Computed values

compound	method	log10 kf(200 °C) in s⁻¹	log10 kf(300 °C) in s⁻¹	log10 kf(400 °C) in s⁻¹	log10 of the reverse rate constant in s⁻¹ at 300 °C, per site at unit coverages
CH3CH2CH2(a) → CH3CH2CH(a) + H(a) on the Rh(100) facet	harmonic transition-state theory on RPBE//rev-vdW-DF2	10.5	11.0	11.3	7.9